When an SnS-type monolayer of Si2STe (Si and S above, Si and Te below) (in a form with the polar displacement turned along the zigzag axis, on the polar form's lattice) is calculated with DFT-r2SCAN (remark: not checked against measurements; the gap closes away from the polar form, so it's sensitive to the k-mesh), the energy relative to the polar form is 855.06 meV per 4-atom cell.
When an SnS-type monolayer of PbGeS2 (Ge and S above, Pb and S below) (in a form with the polar displacement along the diagonal, on its own relaxed lattice) is calculated with DFT-r2SCAN (remark: not checked against measurements), the energy relative to the polar form is 50.51 meV per 4-atom cell.
We ran DFT-r2SCAN on 2D PbSe (monolayer, SnS prototype) (with no polar displacement, on its own relaxed lattice) (remark: not checked against measurements; it has no polar well) and found that its energy relative to the polar form is 0.00 meV per 4-atom cell.
When an SnS-type monolayer of SiTe (in a form with no polar shift, on the polar form's lattice) is calculated with r2SCAN+rVV10 (remark: not checked against measurements; the gap closes away from the polar form, so it's sensitive to the k-mesh; the gap closes, so it's sensitive to the k-mesh), the energy relative to the polar form is 145.55 meV per 4-atom cell.
We ran r2SCAN+rVV10 on monolayer SnGeSeTe in the SnS structure (Ge, Te above, Sn, Se below) (with no polar displacement, on its own relaxed lattice) (remark: not checked against measurements) and found that its energy relative to the polar form is 44.93 meV per 4-atom cell.
When an SnS-type monolayer of SiSe (in a form with no polar shift, on the polar form's lattice) is calculated with DFT-PBEsol (remark: not checked against measurements; the gap closes away from the polar form, so it's sensitive to the k-mesh; the gap closes, so it's sensitive to the k-mesh), the energy relative to the polar form is 63.17 meV per 4-atom cell.